First-principles data

Q: What does r2SCAN+rVV10 give for Bi$_{2}$S$_{5}$ (P2$_{1}$)?
A: The formation energy per atom is -0.30 eV atom⁻¹.

Q: What does DFT (r2SCAN) give for WC (Fm-3m)?
A: The mass density is 15.64 g/cc, the cohesive energy is 7.48 eV atom⁻¹ and the density of states at the Fermi level is 0.498 per eV per atom.
Experimentally, WC (hexagonal, P-6m2) has a cohesive energy of 8.31 eV per atom (atomization energy from thermochemical data at 298 K). Experimentally, WC (simple hexagonal, P-6m2) has a density of 15.7 g/cm³.

Task: estimate the r2SCAN+rVV10 result for LaRhAuZn (Pmma).
Answer: mass density 10.62 g/cc, decomposition energy ΔE$_{d}$ (compound minus competing phases) 63 meV/atom, cohesive energy 4.55 eV atom⁻¹ and density of states at the Fermi level 0.53 per eV per atom

Q: What does r2SCAN+rVV10 give for Au2SbI (C2/m)?
A: The formation energy per atom is -0.08 eV atom⁻¹.

Q: What does r2SCAN+rVV10 give for PtGa$_{2}$SiS$_{6}$ (P-4)?
A: The volume is 21.3 Å³ per atom.

Q: What does r2SCAN+rVV10 give for Mn(SH)Br (P3m1)?
A: The maximum local moment m$_{max}$ is 4.35 μ_B, the magnetization is 0.00 T and the energy advantage of parallel spin alignment over the best alternative arrangement is -20 meV per magnetic atom.

Q: What does DFT (r2SCAN) give for LiMgGaAlPbBi (Pm)?
A: The mass density is 6.18 g/cc, the decomposition energy ΔE$_{d}$ (compound minus competing phases) is 48 meV/atom, the cohesive energy is 2.69 eV atom⁻¹ and the density of states at the Fermi level is 0.22 per eV per atom.

Task: estimate the DFT (r2SCAN) result for Nb$_{3}$Ni(111) (Pm-3n) (ISPIN = 1).
Answer: WF 3.77 eV